rhombohedral Zr-Nb-Ir compound Zr₃Nb₃Ir₂ (R32, no. 155) was studied in r2SCAN (remark: doubtful: the average over energy may be far from the value at the Fermi level itself, and can even change the other way), where its mean density of states in a window of roughly ±0.2 eV centred on EF equals 0.758 states/eV per atom. cubic Ta-Mn-Os compound TaMn₄Os (F-43m, no. 216) was studied in r²SCAN+rVV10, where its mean density of states in a window of roughly ±0.2 eV centred on EF equals 0.872 states/eV per atom. Mg6CuAl (Amm2) was studied in r²SCAN+rVV10 (remark: doubtful), where its mean density of states in a window of roughly ±0.2 eV centred on EF equals 0.280 states/eV per atom. Within TM, alpha-TiAu is found to have a mean density of states in a window of roughly ±0.2 eV centred on EF of 0.511 states/eV per atom and an average vF of 4.016 10⁵ m/s. Within vdW-DF-cx, Ta2Ti2GeSi (P4mm) is found to have a mean density of states in a window of roughly ±0.2 eV centred on EF of 0.581 states/eV per atom. orthorhombic Ta-Pt compound Ta₅Pt (Cmmm, no. 65) (same cell size and shape as V₅Pt) was studied in HSE06, where its mean density of states in a window of roughly ±0.2 eV centred on EF equals 0.428 states/eV per atom. orthorhombic Mo-Nb compound Mo₃Nb (Cmcm, no. 63) (same cell size and shape as Ta₃Nb) was studied in HSE06, where its mean density of states in a window of roughly ±0.2 eV centred on EF equals 0.484 states/eV per atom. Within PBEsol, Hf2Ge (I4/mcm) (-2% biaxial strain in the (001) plane) is found to have a mean density of states in a window of roughly ±0.2 eV centred on EF of 0.455 states/eV per atom and a mean in-plane stress (negative in compression) of -6.375 GPa. Mg3GaN (Pm-3m) was studied in vdW-DF2, where its mean density of states in a window of roughly ±0.2 eV centred on EF equals 0.326 states/eV per atom. Within LAK, orthorhombic Zr-Pd-Au compound ZrPd₃Au₂ (Cmmm, no. 65) ((001) plane strained biaxially by -1%) is found to have a mean density of states in a window of roughly ±0.2 eV centred on EF of 0.334 states/eV per atom. Within OFR2, tetragonal In₂TeSe (P4mm, no. 99) is found to have a mean density of states in a window of roughly ±0.2 eV centred on EF of 0.411 states/eV per atom and an average vF of 8.788 10⁵ m/s. tetragonal Rh-Pd-Zn-Ga compound RhPdZnGa (P4mm, no. 99) was studied in LDA, where its mean density of states in a window of roughly ±0.2 eV centred on EF equals 0.312 states/eV per atom and its average vF equals 6.026 10⁵ m/s.